Formula	Method	Computed bandgap [eV]
orthorhombic Y2TiO5	HSE	5.25